compound  case  functional  remark  distance from N to its nearest bonded C neighbour [Å]  longest N-C bond distance [Å]  height above the topmost non-hydrogen atom of the adsorbate-free surface [Å]
surface-hydroxylated anatase TiO2(001) (4.7 OH_t/nm²)  N atom (bonded to 2 C) of intact adsorbed 1,2,4-triazole, coverage 0.78 per nm²  r²SCAN+rVV10  the real surface's full reconstruction is left out  1.33  1.34  2.5